Calculated properties

crystal; case; method; remark; E_B(Pd 3d5/2) (E_F = 0, calibrated to one experimental line) [eV]; Pd 3d5/2 chemical shift referenced to the substrate's own Pd 3d5/2 line [eV]; ΔBE_initial(Pd 3d5/2) vs. substrate peak [eV]; final-state term of ΔE_B(Pd 3d5/2) relative to the substrate peak [eV]
bare Pd(111); "surface Pd atom (bonded to H and 9 Pd; level with the adsorbate-free surface's top heavy atom; one of 6 alike) beside reacted SiH3(NiPr2) (split into C6H14NSi (on Pd) and 3 × H (on Pd)), coverage 0.95 per nm²"; r²SCAN ΔSCF on r²SCAN+rVV10 geometries; "its lab check passed, but had no case like this; other products may be lower"; 335.13; 0.04; -0.26; 0.30